Q: What does rVV10 give for ScGe2SbS5 (P3m1)?
A: The V/N is 22 Å3/atom.